First-principles data

Compound  Space group  Case  Functional  Remark  Result
HfScN2  P4/nmm  -  PET-MAD-S 1.6 (machine-learned potential)  -  enthalpy of formation -2.1 eV/atom
TiSi  Cmmm  -2.4% uniaxial strain along [001]  PBE  without LO-TO splitting  maximum zone-center phonon frequency (no LO-TO splitting) 367 cm^-1